Computed values

Calculations on BaZn2GaGe (space group No. 107) with r²SCAN yield a bulk elastic modulus of 57 GPa.
Calculations on MgAg2Sn (space group No. 123) with r²SCAN yield a Drude plasma energy ħΩ_p of 6.75 eV, an rms electron group velocity at EF of 10.7 ×10⁵ m/s, an electrical resistivity times electron MFP of 12.1 ×10⁻¹⁶ Ω m², a lowest plasma frequency ωp of 4.64 eV, a maximum plasma frequency of 7.60 eV and an electrical resistivity times electron mean free path (ρ·λ) for transport along the best axis of 9.93 ×10⁻¹⁶ Ω m².
With r2SCAN+U, we obtain for Li4HfVO6 (space group No. 5) a minimum V–O interatomic distance of 1.88 Å, a minimum Li–O interatomic distance of 2.03 Å and a minimum Hf–O interatomic distance of 2.05 Å.
Calculations on Mn4CuZnN2 (space group Amm2) with r²SCAN yield a maximum sphere-projected spin moment of 3.18 μ_B and a min E(other magnetic orders) − min E(altermagnetic orders) of -241 meV per magnetic atom.
With r²SCAN, we obtain for Nb3Fe8Ga (space group No. 156) a Drude plasma energy ħΩ_p of 2.04 eV, an rms electron group velocity at EF of 1.68 ×10⁵ m/s, an electrical resistivity times electron MFP of 22.1 ×10⁻¹⁶ Ω m² and a transport spin polarization of -27 %.
Calculations on La2Pd6Cu (space group C2/m) with r²SCAN yield a 11 component of the elastic stiffness tensor in Voigt notation of 170 GPa, a 12 component of the elastic stiffness tensor in Voigt notation of 99.0 GPa, a 13 component of the elastic stiffness tensor in Voigt notation of 89.5 GPa, a 22 component of the elastic stiffness tensor in Voigt notation of 178 GPa, a 23 component of the elastic stiffness tensor in Voigt notation of 99.2 GPa and a 33 component of the elastic stiffness tensor in Voigt notation of 144 GPa.
Calculations on AlTeSe4 (space group No. 10) with r2SCAN+rVV10 yield a real part of the dielectric function at 633 nm of 13 and a dielectric loss factor ε″ at 633 nm wavelength of 7.4.
Calculations on MgNi10P3 (space group No. 225) with r²SCAN yield a Fermi-level density of states of 0.52 per eV per atom.